Calculated properties

compound & space group & functional & remark & energy of mixing ΔE$_{mix}$ (reference states: LaSF and LuSF, both in space group P63/mmc) [meV per atom] \\
\hline
LaLuS$_2$F$_2$ & C2/m, #12 & r2SCAN meta-GGA & doubtful: the cell and its end members may not have kept one structure & 24.88 \\